r²SCAN+rVV10 gives Rb4CaBr6 (R-3c) a gap slope with pressure of 150 meV/GPa, a calculated gap slope with log volume of -2.41 eV, a calculated least direct gap slope with log volume of -2.38 eV and a hydrostatic bulk modulus of 16.0 GPa.